Computed values

HSE06 run on H2 O10 U3 in P-1, no. 2, P_O center (site 5 of 5), 1/20 substitution finished: calculated gap between filled and empty levels = 1.530 eV, net spin moment of the cell = 1 μB, largest spin moment on one atom = 0.386 μB
r²SCAN run on N31 O1 Pd16 in R3, no. 146 finished: calculated gap between filled and empty levels = 0.000 eV